{"compound": "4H-silicon carbide", "system": "indium-for-carbon substitution, 4H polytype, hexagonal (h) C site, charge -1", "method": "HSE06 (partly with r2SCAN force constants) + T-matrix", "remark": "not checked against measurements; the defect's scattering is probably a little low; a weak resonance can come from the cell's size; from a small supercell, whose images affect the defect strongly", "resonance frequency for phonon scattering [THz]": 3.7}